DFT results

compound  symmetry  case  experiment  theory  remark  result
PtCu  I41/amd  -  PtCu (rhombohedral mineral, R-3m): density = 15.63 g/cm³ (calculated from X-ray cell)  r2SCAN meta-GGA  -  lattice constant a 3.771 Å; lattice constant c 7.644 Å; density 15.80 g/cm³; mean distance to the nearest neighbour 2.666 Å; shortest distance between two atoms 2.666 Å
SbTeCl  -  sheet  -  LAK  doubtful  electron affinity 3.66 eV
monoclinic SnPSe3  P21/c, monoclinic  bismuth replacing selenium (Bi_Se) (site 2 of 3), 1 of 24 replaced  -  DFT (PBEsol)  -  substitution energy 1.05 eV
tetragonal MnGaGe  P4/nmm, tetragonal  -  -  PBEsol+DMFT  -  largest lasting moment of a d shell in the paramagnet 1.833 μB; largest instantaneous moment of a d shell 2.526 μB